We ran DFT (r2SCAN) on Ni₅IrIn₃Sn₃ (Pmm2) and found that its mass density is 9.37 g/cm³, its energy above the convex hull of competing phases is 25 meV per atom, its crystal binding energy relative to isolated atoms is 4.14 eV per atom and its total DOS at the Fermi energy is 0.49 per eV per atom.
We ran r2SCANh on AlTi₁₅O₃₂ (P4̄m2) and found that its mass density is 3.88 g/cm³ and its energy above the convex hull of competing phases is 40 meV per atom.
When KLi₂PTe₄ (I4̄2m) is calculated with r2SCAN+rVV10, the mass density is 4.00 g/cm³, the energy above the convex hull of competing phases is 56 meV per atom and the crystal binding energy relative to isolated atoms is 2.87 eV per atom.
When Hf₁₈BC₁₂O₅ (Cm) (spin-restricted) is calculated with DFT (r2SCAN), the mass density is 12.84 g/cm³, the crystal binding energy relative to isolated atoms is 7.91 eV per atom and the total DOS at the Fermi energy is 0.194 per eV per atom.
In the lab, BAsO4 (I-4) shows a density of 3.64 g/cm³. When cristobalite-type boron arsenate is calculated with r2SCAN+rVV10, the mass density is 3.71 g/cm³, the energy above the convex hull of competing phases is -44 meV per atom and the crystal binding energy relative to isolated atoms is 5.28 eV per atom.
When RaCd₂V₂O₈ (I4₁/acd) is calculated with r2SCAN+U, the mass density is 5.91 g/cm³ and the energy above the convex hull of competing phases is -20 meV per atom.
When KAg₃Te₂ (P1̄) is calculated with r2SCAN+rVV10, the mass density is 6.32 g/cm³ and the crystal binding energy relative to isolated atoms is 3.01 eV per atom.
We ran SCAN on GeSiS₄ (I4̄) and found that its mass density is 2.74 g/cm³.
When In₅Sn₂Bi₅ (C2/m) is calculated with r2SCAN+rVV10, the mass density is 8.91 g/cm³, the energy above the convex hull of competing phases is 120 meV per atom, the crystal binding energy relative to isolated atoms is 2.65 eV per atom and the total DOS at the Fermi energy is 0.52 per eV per atom.
We ran DFT (r2SCAN) on Rh₃InSnSe₂ (R3̄m) and found that its mass density is 8.84 g/cm³, its energy above the convex hull of competing phases is 26 meV per atom, its crystal binding energy relative to isolated atoms is 4.34 eV per atom and its total DOS at the Fermi energy is 0.20 per eV per atom.
When Zr3Pd4 (R-3) is calculated with DFT (r2SCAN), the mass density is 9.18 g/cm³, the energy above the convex hull of competing phases is 19 meV per atom, the crystal binding energy relative to isolated atoms is 5.49 eV per atom and the total DOS at the Fermi energy is 0.55 per eV per atom.
We ran DFT (r2SCAN) on Ti9In3O2 (P-3m1) (no spin) and found that its mass density is 6.16 g/cm³, its crystal binding energy relative to isolated atoms is 4.89 eV per atom and its total DOS at the Fermi energy is 0.763 per eV per atom.
When Zr₄Rh₂O (Fd3̄m) is calculated with DFT (r2SCAN), the mass density is 8.13 g/cm³, the crystal binding energy relative to isolated atoms is 6.57 eV per atom and the total DOS at the Fermi energy is 0.772 per eV per atom.
We ran DFT (r2SCAN) on Hf₄AlC₂N (P6₃/mmc) and found that its mass density is 11.37 g/cm³, its energy above the convex hull of competing phases is 25 meV per atom, its crystal binding energy relative to isolated atoms is 7.35 eV per atom and its total DOS at the Fermi energy is 0.37 per eV per atom.
We ran DFT (r2SCAN) on Sr2YbTaO6 (P21/c) and found that its mass density is 7.51 g/cm³, its energy above the convex hull of competing phases is -52 meV per atom and its crystal binding energy relative to isolated atoms is 6.44 eV per atom.
When Y₆Te₅Se (C2/m) is calculated with DFT (r2SCAN), the mass density is 6.05 g/cm³, the energy above the convex hull of competing phases is 30 meV per atom, the crystal binding energy relative to isolated atoms is 4.83 eV per atom and the total DOS at the Fermi energy is 0.27 per eV per atom.